1. Al/F co-doped BaZrO₃ perovskite (1 Al replacing Zr and 1 F replacing O per 8 f.u.), lowest arrangement found, stress-free, space group P4, pseudocubic axes a ≤ b ≤ c, single domain at 0 K and fixed strain: r2SCAN+rVV10 with PBEsol's Born charges and ε∞ (remark: not checked against measurements; its symmetry isn't settled) effective k value along c over ±1 MV/cm 44.2, ΔPc at 1 MV/cm (E ∥ c, stiffer sense) 3.79 μC cm⁻², stored energy density at 1 MV/cm along c (stiffer field polarity) 1.87 J/cm³, P(1 MV/cm) − P(0) along c in the softer sense 3.87 μC cm⁻², stored energy density W at E = 1 MV/cm (E ∥ c, softer sense) 1.93 J/cm³
2. perovskite BaTiO3 with 4 Na for Ba and 4 Nb for Ti in 8 formula units, one quasi-random cell, stress-free, space group Cc, pseudocubic axes a ≤ b ≤ c, single domain at 0 K and fixed strain: r2SCAN+rVV10 with PBEsol's Born charges and ε∞ (remark: this method missed its lab check; the cell is polar, so this may be a frozen ferroelectric's response) differential permittivity along a averaged over fields from −1 to +1 MV/cm 116, P(1 MV/cm) − P(0) along a in the stiffer sense 7.68 μC cm⁻², energy-storage density W at E = 1 MV/cm (E ∥ a, stiffer sense) 3.56 J/cm³
3. Ruddlesden-Popper-type Ca₅Sn₄O₁₃, stress-free, space group Cmc21, the ideal Ruddlesden-Popper cell's axes a ≤ b, single domain at 0 K and fixed strain: r2SCAN+rVV10 with PBEsol's Born charges and ε∞ (remark: not checked against measurements) effective k value along c over ±1 MV/cm 15.9, ΔPc at 1 MV/cm 1.32 μC cm⁻², energy storage density at 1 MV/cm along c 0.66 J/cm³
4. anatase TiO2 with 1 La for Ti and 1 interstitial Li in 16 formula units, lowest arrangement found, stress-free, space group P1, the ideal anatase cell's axes a ≤ b, single domain at 0 K and fixed strain: r2SCAN+rVV10 with PBEsol's Born charges and ε∞ (remark: this method missed its lab check; the cell is polar, so this may be a frozen ferroelectric's response) large-signal εr (E ∥ b, ±1 MV/cm) 50.7, polarization change ΔP along b under a field of 1 MV/cm applied in the stiffer sense 4.38 μC cm⁻², dielectric energy density at 1 MV/cm applied in the less easily polarised sense of the b axis 2.18 J/cm³, induced polarization ΔP at E = 1 MV/cm in the more polarizable sense of b 4.42 μC cm⁻², b-axis energy storage density (ESD) at 1 MV/cm in the softer sense 2.20 J/cm³
5. rutile TiO₂ codoped with 1 Mg_Ti and 2 Sb_Ti per 16 f.u., lowest arrangement found, stress-free, space group Fmm2, the ideal rutile cell's axes a ≤ b, single domain at 0 K and fixed strain: LDA (remark: the same calculation in r2SCAN+rVV10 missed its lab check; the rutile cell can't hold a distortion that may lower it; functionals disagree on whether it's polar; undoped rutile TiO2 comes out much too soft) effective k value along c over ±1 MV/cm 215, ΔPc at 1 MV/cm (E ∥ c, stiffer sense) 18.03 μC cm⁻², stored energy density at 1 MV/cm along c (stiffer field polarity) 6.90 J/cm³, P(1 MV/cm) − P(0) along c in the softer sense 19.94 μC cm⁻², stored energy density W at E = 1 MV/cm (E ∥ c, softer sense) 7.61 J/cm³
6. a (110) superlattice of rock-salt MgO and ZnO, 1 and 1 cation planes in turn, stress-free, space group P4/mmm, pseudocubic axes a ≤ b, single domain at 0 K and fixed strain: r2SCAN+rVV10 with PBEsol's Born charges and ε∞ (remark: not checked against measurements; r2SCAN+rVV10 misses the rise in permittivity seen in real (Be,Mg)O films) relative permittivity perpendicular to the layers, evaluated between ±1 MV/cm 15.0, out-of-plane polarisation induced by a field of 1 MV/cm 1.24 μC cm⁻², energy-storage density W at E = 1 MV/cm (E ⊥ layers) 0.62 J/cm³
7. anatase cell of 16 TiO₂ units with lead replacing 1 of the titanium atoms and 2 H in the interstices, lowest arrangement found, stress-free, space group C2, the ideal anatase cell's axes a ≤ b, single domain at 0 K and fixed strain: r2SCAN+rVV10 with PBEsol's Born charges and ε∞ (remark: this method missed its lab check) large-signal εr (E ∥ b, ±1 MV/cm) 43.5, polarization change ΔP along b under a field of 1 MV/cm applied in the stiffer sense 3.75 μC cm⁻², dielectric energy density at 1 MV/cm applied in the less easily polarised sense of the b axis 1.88 J/cm³, induced polarization ΔP at E = 1 MV/cm in the more polarizable sense of b 3.78 μC cm⁻², b-axis energy storage density (ESD) at 1 MV/cm in the softer sense 1.89 J/cm³
8. perovskite BaTiO3 with 1 C for Ti in 8 formula units, stress-free, space group R3m, pseudocubic axes a ≤ b ≤ c, single domain at 0 K and fixed strain: LDA (remark: the same calculation in r2SCAN+rVV10 missed its lab check; functionals give different forms of the perovskite cell; seems to include a switch that may be irreversible; the cell is polar, so this may be a frozen ferroelectric's response) effective k value along c over ±1 MV/cm 149, ΔPc at 1 MV/cm (E ∥ c, stiffer sense) 4.53 μC cm⁻², stored energy density at 1 MV/cm along c (stiffer field polarity) 2.08 J/cm³, P(1 MV/cm) − P(0) along c in the softer sense 21.63 μC cm⁻², stored energy density W at E = 1 MV/cm (E ∥ c, softer sense) 9.06 J/cm³
9. defective CaTiO₃ in the perovskite structure with 1 O vacancy and 2 Ca-site Na per 8 f.u., lowest arrangement found, stress-free, space group P1, pseudocubic axes a ≤ b ≤ c, single domain at 0 K and fixed strain: GGA-PBEsol (remark: the same calculation in r2SCAN+rVV10 missed its lab check; the perovskite cell's tilts and polarity may come from its cation order; seems to include a switch that may be irreversible; the cell is polar, so this may be a frozen ferroelectric's response; r2SCAN+rVV10 overestimates undoped CaTiO3's permittivity) effective k value along c over ±1 MV/cm 169, ΔPc at 1 MV/cm (E ∥ c, stiffer sense) 11.81 μC cm⁻², stored energy density at 1 MV/cm along c (stiffer field polarity) 3.94 J/cm³, P(1 MV/cm) − P(0) along c in the softer sense 17.97 μC cm⁻², stored energy density W at E = 1 MV/cm (E ∥ c, softer sense) 4.12 J/cm³
10. rock-salt SrO with 1 Be for Sr in 16 formula units, stress-free, space group R3m, pseudocubic axes a ≤ b ≤ c, single domain at 0 K and fixed strain: r2SCAN+rVV10 with PBEsol's Born charges and ε∞ (remark: not checked against measurements) effective k value along c over ±1 MV/cm 15.5, ΔPc at 1 MV/cm 1.28 μC cm⁻², energy storage density at 1 MV/cm along c 0.64 J/cm³
11. perovskite-structured LaLuO₃, (110) film at -2% biaxial strain, space group Pnma, pseudocubic axes a ≤ b, single domain at 0 K and fixed strain: r2SCAN+rVV10 with PBEsol's Born charges and ε∞ (remark: not checked against measurements) relative permittivity normal to the film between −1 and +1 MV/cm 25.3, out-of-plane induced polarization at 1 MV/cm 2.15 μC cm⁻², electrostatic energy density stored at 1 MV/cm along the film normal 1.08 J/cm³